Simulation summary

Task: estimate the HSE06 result for a vacancy of As next to interstitial H in zinc-blende GaAs [F-43m] (charge +1, spin 1/2, about Cs symmetry, nucleus: Ga with 3 As at 2.46 to 2.48 Å and 1 H at 2.79 Å, with the most spin) (remark: this charge is never the stable one).
Answer: Voronoi spin population of the atom 0.365 electrons, integrated s spin density inside the atomic PAW sphere 0.104 electrons and site-projected net spin of p character (PAW sphere) 0.176 electrons

Q: What does HSE06-D3(BJ)//r²SCAN+rVV10 give for the etch step *Mg + *OH + HBr(g) → *Mg-Br + H2O(g) (HBr turning OH into H2O; once the site has reacted with 1 HBr) on clean MgO(100) (simulation box with 1.41 nm² in-plane area)?
A: The slab LUMO energy vs. vacuum after reaction, with any gas-phase product removed is -2.50 eV.

Q: What does ωB97M-V/C-PCM//B3LYP-D4 give for the aqueous cleavage of the Si-N bond of Si(OSiH3)2(OH)-NHSiH3 (a cluster model of silicon oxynitride) by water (3 further explicit waters, in pure water, associative path) (remark: this method missed its lab check)?
A: The G_rel of the reactant complex (RC) at 25 °C, with the infinitely separated reactants set to zero is 10.5 kJ mol⁻¹, the ΔG of TS1 for Si-O bond formation at 25 °C with respect to the separate reactants is 52.6 kJ mol⁻¹, the ΔG for forming the first intermediate, an adduct, from the separate reactants at 25 °C is 52.7 kJ mol⁻¹, the free energy of intermediate 2 (an adduct) with respect to the isolated reactants at 25 °C is 92.1 kJ mol⁻¹, the Gibbs energy ΔG at 25 °C of the third intermediate (an adduct) referenced to infinitely separated reactants is 27.1 kJ mol⁻¹ and the product-complex free energy at 25 °C, referenced to the free reactants is -15.2 kJ mol⁻¹.

Q: What does scalar-relativistic MP2 give for the As–Xe pair (neutral atoms, isolated) (ΔE = E_pair − ΣE_atom, lowest electronic state identified) (remark: not checked against measurements)?
A: The two-body interaction energy at 2.4 Å separation is 2.146 eV, the two-body interaction energy at 2.6 Å separation is 1.603 eV, the two-body interaction energy at 2.8 Å separation is 0.892 eV, the two-body interaction energy at 3 Å separation is 0.478 eV, the two-body interaction energy at 3.25 Å separation is 0.202 eV and the two-body interaction energy at 3.5 Å separation is 0.071 eV.

Q: What does LDA give for polar orthorhombic HfO₂ containing Sn on 6.25% of cation sites and uncompensated V_O on 1.56% of O sites (fully relaxed (zero stress), one Hf₃₀Sn₂O₆₃ SQS realization, single ferroelectric domain, Voigt axes 1 ∥ long lattice vector and 3 ∥ P counted from fluorite) (remark: not checked against measurements)?
A: The C44 is 91 GPa, the C55 is 93 GPa and the C66 is 130 GPa.

Task: estimate the one-shot HSE06 on r²SCAN+rVV10 orbitals and geometries result for a freestanding Ga₂O₃ membrane with (2̄01) faces and 6 cation layers, taken from the β polymorph (C2/m) (indexed on a 12.2 × 3.0 × 5.8 Å cell, 2×1 cell, with 1 × (O replaced by 2 F) on each face per 45 Å² cell) (remark: not checked against measurements; the k-mesh can miss a band edge).
Answer: average ionization potential of the two surfaces 10.17 eV, χ (mean of both faces) 5.99 eV and calculated VBM–CBM gap (counting any surface states) 4.17 eV

Q: What does r²SCAN+rVV10 give for one NH3 molecule in phosphosilicate glass (PSG) with P:Si = 1:8 (Si₃₂P₄O₇₄ model) (at the migration bottleneck of one glass model, inside a ring with 7 Si, 2 P and 9 O members, centred 2.32 Å from the nearest atom before gas insertion, tightest contact 2.05 Å from guest H to host O) (remark: the glass is a bond-switching model)?
A: The jump length across the barrier is 3.8 Å, the net displacement of the most displaced host atom in the barrier-crossing event is 0.9 Å, the activation energy for that single hop out of the shallower well (coarser computational settings) is 0.36 eV and the single-jump Ea from the more stable side (coarser settings) is 0.45 eV.

Task: estimate the transition-state theory with Eckart tunneling on PBE0-D3(BJ)//ωB97X-D3(BJ) result for gas-phase SiH₄ oxidative addition at (acac)Ir(COD) forming (acac)IrH(SiH₃)(COD) (acac: acetylacetonate, cod: 1,5-cyclooctadiene) (remark: the same calculation in ωB97M-V missed its lab check on rates; may be far slower at low pressure).
Answer: log10 k_HPL at 100 °C (k in cm³/molecule/s) -17.2, log10 k_HPL at 200 °C (k in cm³/molecule/s) -16.5, log10 k_HPL at 300 °C (k in cm³/molecule/s) -16.0 and log10 k_HPL at 400 °C (k in cm³/molecule/s) -15.6

Task: estimate the r²SCAN+rVV10 result for a substrate-free HfO₂ film 5 cation layers thick, cut parallel to the (011) plane of the antipolar Pbca crystal (Miller indices referred to a 10.0 × 5.2 × 5.0 Å cell, clean surface) (remark: not checked against measurements; it may have no barrier to the lower form; only metastable).
Answer: mean interplanar spacing of cation planes 1 and 2 over both film surfaces, indexed from each surface inwards 1.720 Å and mean interplanar spacing of cation planes 2 and 3 over both film surfaces, indexed from each surface inwards 1.804 Å

Q: What does CCSD(T)//ωB97X-D3(BJ) give for the gas-phase EI fragmentation pathway HN₃ + e⁻ → [N₂]⁺ + NH + 2e⁻ (parent molecule: hydrazoic acid)?
A: The thermodynamic threshold energy at 0 K is 16.09 eV.

Task: estimate the TASK on r²SCAN geometries result for 3C-SiC:N (F-43m, [N] = 3.0×10²¹ cm⁻³, 6.25% of C sites) (without spin-orbit coupling, periodic arrangement of neutral dopant atoms, undoped bulk r2SCAN cell dimensions) (remark: the same calculation in HSE06 missed its lab check).
Answer: calculated Eg(charged) − Eg(neutral) for the undoped host with as many extra electrons in jellium -0.087 eV, optical mass of the pristine host at the same free-electron density with compensating jellium 0.382 m0 and intraband plasma frequency of the pure host at equal electron doping with a homogeneous neutralizing background 3.30 eV

Task: estimate the HISS result for Sb on Si's site next to interstitial N in diamond cubic Si [Fd-3m] (net spin 1 μB at charge +1 and 0 μB at charge 0) (remark: from an extrapolated curve; such barriers missed their lab check, and real ones can be far lower).
Answer: classical hole trapping barrier from configuration-coordinate potential energy curves, defect charge 0 before capture 0.02 eV

Q: What does rev-vdW-DF2 give for HexSH adsorbed on bare Co(0001) (coverage 0.68 per nm², reacted: split into C6H13S (on Co) and H (on Co), 1 S-H bond opened) (remark: the same calculation in r2SCAN+rVV10 missed its lab check; other products may be lower)?
A: The reactive adsorption energy from the gas (negative if exothermic) is -2.57 eV.

Q: What does r2SCAN give for interstitial C in the coincidence interface between N-terminated WC-type TaN(0001) and Si-terminated CoSi₂(111) (area per solute 0.86 nm², supercell with 7:12 surface cells, rotation angle 10.9°, in-plane strains in TaN of -2.2% and -2.2%) (remark: this method missed its lab check; an idealized interface, with no sites tried inside the TaN; a lower structure may exist; the clean interface may be only metastable; a lower, rearranged form isn't counted; the conductor would break within itself first; the fracture surfaces are metastable)?
A: The Rice-Wang ΔW_sep per solute, solute retained on the cleaved TaN surface (< 0 embrittling) is 0.77 eV and the change in work of separation per unit area, solute on the TaN fracture surface is 0.14 J m-2.

Q: What does rev-vdW-DF2//r²SCAN+rVV10 give for H2 adsorbed on β-Si3N4(0001) with 6.0 OH and 6.0 NH per nm², carrying the product of O-H* + MoOF4 → O-MoOF3* + HF (1.50 nm² of surface per supercell) (remark: not checked against measurements; the precursor's own reaction is doubtful; the slab has a lower form)?
A: The adsorption energy of the intact molecule, negative when bound is -0.10 eV.

Task: estimate the ωB97M-V without VV10//ωB97X-D3(BJ) result for gaseous SiBr(OMe)2 (name: bromodimethoxosilicon).
Answer: total dipole moment 0.73 D